Simulation summary

4H-carborundum (P6_3mc), pair made of germanium replacing silicon and a vacant carbon site, on the hexagonal site of Si and the quasi-cubic site of C, net spin 0 μB at charge 0 and 1 μB at charge -1, in a metastable form at charge -1 by DD-r2SCAN (remark: such barriers missed their lab check, and real ones can be far lower) → Marcus barrier for conduction-band electron capture by the 0 charge state 0.01 eV, Marcus-theory energy barrier to hole capture, initial charge -1 2.13 eV
rock-salt magnesium monoxide, pair made of aluminum replacing magnesium and the hydrogen interstitial, charge +1, spin 1/2, about Cs symmetry, nucleus: Mg with 1 H at 1.84 Å and 6 O at 2.03 to 2.43 Å, 1.84 Å from the atom with the most spin by r2SCAN on HSE06 geometries (remark: this charge is never the stable one) → e²qQ/h for ²⁵Mg 3.88 MHz, ∫(ρ↑ − ρ↓) dV over the atom's Voronoi cell 0.003 electrons
Ru(0001) (clean surface), surface Ru atom (bonded to 9 Ru, and to O and Ru of the adsorbate; level with the adsorbate-free surface's top heavy atom) beside intact adsorbed Ru(acac)3, coverage 0.63 per nm² by r2SCAN on r2SCAN+rVV10 geometries (remark: partly dissociated, with a bond stretched by over 18%) → ground-state partial charge on Ru from Bader analysis 0.17 e, atoms-in-molecules (AIM) charge on Ru with the core vacancy present and its charge counted -0.14 e
zinc-blende boron monophosphide (F-43m), hydrogen replacing phosphorus, charge +2, H relaxed off the site, no free-carrier scattering, 1e20 defects/cm³ by HSE06 (partly with r2SCAN force constants) + T-matrix and Boltzmann transport (remark: the same calculation in r2SCAN missed its lab check on dopants that give free carriers; from a small supercell, whose images affect the defect strongly) → lattice contribution to the thermal conductivity at 200 K 219 W m⁻¹ K⁻¹, lattice contribution to the thermal conductivity at 400 K 113 W m⁻¹ K⁻¹, lattice contribution to the thermal conductivity at 600 K 84.9 W m⁻¹ K⁻¹
clean CoO(100) surface, reaction Co* + Hacnac(g) → Co(acnac)* + H* (on O) (acnac = 4-iminopent-2-en-2-olate) at a top Co atom (originally bonded to 5 O), 1.42 nm² cell by rev-vdW-DF2//r2SCAN+rVV10 (remark: not checked against measurements; another spin state is close in energy; its electronic state is in doubt) → reaction energy for uptake of the ligand -1.20 eV
amorphous InGaZnO4 (cooled at 270 K/ps), O atom (bonded to 1 Ga and 2 Zn; 3.64 Å from the defect) at interstitial H (charge -1; as a hydroxyl; nearest metals Zn at 2.3 Å, Zn at 2.4 Å, In at 3.0 Å, Ga at 3.0 Å and In at 3.0 Å) by LAK on r2SCAN geometries (remark: such values missed their lab check; a learned potential made the glass; metals trap two of the electrons, and in HSE06 such forms are almost never as stable as charge +1) → nuclear quadrupole coupling constant C_Q of ¹⁷O 4.77 MHz
elemental silicon-I, pair made of sulfur at a substitutional site and sulfur at a substitutional site, charge +1, spin 1/2, about D3d symmetry, nucleus: S with 3 Si at 2.29 to 2.30 Å, part of the defect, 2.29 Å from the atom with the most spin, mean of 2 alike by DFT-HSE06 (remark: probably depends on the cell's size; sensitive to the k-mesh) → ³³S nuclear quadrupole coupling constant 28.7 MHz, quadrupole asymmetry parameter 0.00, ∫(ρ↑ − ρ↓) dV over the atom's Voronoi cell 0.021 electrons, local s-channel spin population (PAW-sphere projection) 0.019 electrons, net p-electron spin within the atom's projector augmented-wave sphere -0.006 electrons, d contribution to the site's PAW-sphere spin magnetisation 0.002 electrons
titanium disilicide (Cmcm), C49 structure, axes a < c < b, in shear on (001) along [100], other stresses relaxed by DFT-r2SCAN (remark: past the first instability in r2SCAN) → min. phonon freq. (17.5% shear strain, small-supercell q-points, excl. Γ acoustic modes, imaginary if < 0) -0.99 THz
a Si dangling bond (backed by two Si and one O) with added SH near the interface of SiO2 on Si0.75Ge0.25(001) strained to Si, 0.8 Å into the Si0.75Ge0.25 from interface 2 by DFT-r2SCAN (remark: one site in one model; shallow levels aren't counted; a lower structure may be missing) → stable charge state for E_F from E_V to E_C in Si0.75Ge0.25 0.00 e
bare α-quartz SiO2(0001), closed by siloxane bridges, one impact of a neutral 25 eV Ar atom, incident along the normal, aimed at a point 0.1 Å from the highest Si atom, on a line that passes 1.57 Å from O at the top and 1.51 Å from O 0.1 Å below the top, slab at 0 K, depths below the host's highest atom, negative above it by r2SCAN molecular dynamics (remark: one trajectory, not a mean) → PE gain (t = 1.2 fs) -0.03 eV, PE gain (t = 7.1 fs) 0.12 eV, PE gain (t = 13.1 fs) 1.53 eV, PE gain (t = 19.5 fs) 7.98 eV, PE gain (t = 24.4 fs) 15.79 eV, PE gain (t = 38.5 fs) 9.95 eV
rutile GeO2 (P42/mnm), Hg on Ge's site, charge 0, spin 1, about D2h symmetry, nucleus: Ge with 6 O at 1.84 to 1.91 Å, 3.49 Å from the atom with the most spin, mean of 4 alike by DFT-HSE06 (remark: the isotropic part lacks core polarization) → isotropic hyperfine coupling A_iso of the ⁷³Ge nucleus 1.29 MHz, ⁷³Ge dipolar hyperfine constant T (A∥ = a_iso + 2T) -0.18 MHz
AlMo3 (Pm-3n), titanium replacing molybdenum by RPBE on r2SCAN geometries (remark: not checked against measurements) → defect formation energy of dissolved Ti, chemical potentials fixed by bulk Ti and bulk Mo -0.36 eV
the reaction Co(CO)3(NO)* → Co(CO)2(NO)* + CO* on Co/Si-terminated CoSi(100) precovered with 13.7 Si per nm², 1.17 nm² cell by harmonic transition-state theory on r2SCAN+rVV10//rev-vdW-DF2 (remark: the same calculation in rev-vdW-DF2 missed its lab check on clean surfaces' barriers; an adsorbed state may be short-lived; the slab's lower magnetic state isn't used; may be too fast, as any rise to the separated fragments isn't counted) → log10(k_f/s⁻¹) at 200 °C 7.4, log10(k_f/s⁻¹) at 300 °C 8.5, log10(k_f/s⁻¹) at 400 °C 9.3
Pd2Si (P-62m), Mg migration by the vacancy mechanism, on Pd's site, paired with a vacancy of Pd by optB86b-vdW on r2SCAN geometries (remark: not checked against measurements) → E_b(solute–vacancy), with E_b > 0 for attraction 0.12 eV
MgZn3Se4 (P-43m), vanadium (V, which isn't a vacancy) on Mg's site, an ordered alloy by DFT-HSE06 → nearest-neighbour V–Se distance, charge state +1 2.45 Å, off-centre displacement of the V atom at charge +1 0.01 Å, nearest-neighbour V–Se distance, charge state 0 2.52 Å, off-centre displacement of the V atom at charge 0 0.15 Å
amorphous In-Ga-Zn oxide (In:Ga:Zn = 2:1:2), In atom (neighbours O at 2.07, 2.16, 2.21 and 2.52 Å; H at 1.76 Å; nearest metal Ga at 3.08 Å; 1.76 Å from the defect) at an O vacancy holding one H (charge +1; as H on metal; the missing O was bonded to 2 In and 1 Zn; nearest metals In at 2.1 Å, Zn at 2.5 Å, Zn at 2.6 Å, In at 2.7 Å and Zn at 3.2 Å) by r2SCAN ΔSCF (remark: not checked against measurements; a learned potential made the glass; without the cell's charged background, about 0.2 eV higher per unit of positive charge) → In 3d chemical shift in binding energy, referenced to the average of all In sites in the defect-free film 0.32 eV